First-principles data

1. ZnO, doped with 10^15 cm⁻³ Li, grown at 1100 °C with anion share 0.8 and 10^0 bar of hydrogen, annealed at 1025 °C: r2SCAN (remark: hydrogen from H2 or its compound with the anion, whichever gives it the lower chemical potential) Fermi level E_F at T = 300 K 0.293 eV, log₁₀ solid solubility (cm⁻³) 20.86
2. F6K2Si in P-3m1, #164: r2SCAN+U, at the ground state's structure estimated depth of the Eu²⁺ 5d level below the conduction band minimum 1.25 eV
3. hBN with C on B(-1,0) B(1,2) N(0,1) N(1,1) and O on N(-1,1) and Be on B(-1,1) at (+2.5, +2.5)% strain: r2SCAN Berry phase and orbital centroids dipole moment change on excitation 15.8 D
4. Cs2Pd3Hg5 in R-3m, no spin: r2SCAN calculated density 9.02 g/cc, crystal binding energy relative to isolated atoms 1.88 eV per atom, density of states at the Fermi energy 0.23 per eV per atom
5. Eu2IIr2 in P-6m2, #187: r2SCAN calculated density 9.59 g/cc, decomposition energy (negative if stable) -59 meV atom⁻¹, crystal binding energy relative to isolated atoms 4.97 eV per atom, density of states at the Fermi energy 0.67 per eV per atom
6. CuScSe2 in P63mc, #186: r2SCAN atomic volume 20.9 Å³ per atom
7. Al2Ca3Cu7 in R-3m, #166: r2SCAN calculated E_g 0.00 eV
8. Ga4As3P (0.95 µm, 1e15 cm⁻³ doping): PBEsol formation energy relative to the binaries 6.2 meV atom⁻¹
9. HfNi2Pu in Amm2, #38: r2SCAN atomic volume 17.5 Å³ per atom
10. PdCd in P4/mmm: PBEsol magnetic moment 0.00 μB per atom
11. CSi2TbW2 in P4/mmm, #123: r2SCAN ΔE_f -0.39 eV per atom
12. potarite (PdHg) in P4/mmm, (110) surface: RPBE RPBE adsorption energy of H 0.31 eV, CO adsorption energy using the revised PBE functional of Hammer, Hansen and Nørskov -0.71 eV, H adsorption energy minus CO adsorption energy (RPBE) 1.02 eV
13. B2 AuCd in Pm-3m: r2SCAN magnetic moment 0.00 μB per atom
14. Al4CaTb in R-3m, #166: BEEF-vdW atomic volume 20.7 Å³ per atom
15. Pt2Mo-type MoNi2(010) surface, spin polarisation off: r2SCAN electron work function 5.15 eV
16. Bi2O6Pb in P312, #149: r2SCAN+rVV10 magnetic moment 0.00 μB per atom
17. CaGeRh in P4/nmm, #129: r2SCAN calculated density 5.91 g/cc, crystal binding energy relative to isolated atoms 4.62 eV per atom, density of states at the Fermi energy 0.466 per eV per atom
18. Cu: the Cu(111) surface with 1 O and 1 Si added, structure 328ac6: PBEsol relative energy (starting structure = 0) -0.02 eV
19. LiO6Ta2 in Cmmm, #65: r2SCAN magnetic moment 0.00 μB per atom
20. double perovskite Ba2MgO6W: HSE06 calculated E_g (direct) 4.39 eV
21. CsPt in Cmcm, #63: PBE calculated E_g 0.00 eV
22. BePt in P63/mmc, #194: PBE calculated E_g 0.00 eV
23. CaF4K2 in Fd-3m, #227: r2SCAN+rVV10 calculated density 2.38 g/cc, crystal binding energy relative to isolated atoms 4.48 eV per atom
24. RaSSe(20-1) surface in C2/m, #12: r2SCAN+rVV10 (remark: perhaps lowered by a distortion) surface energy γ 0.42 J/m²